First-principles data

Formula	Symmetry	System	Theory	Calculated minimum direct band gap [eV]
Mg2ZnAs2	P3m1, trigonal	(0001) biaxial strain, ε = -2.25%	mTASK	2.191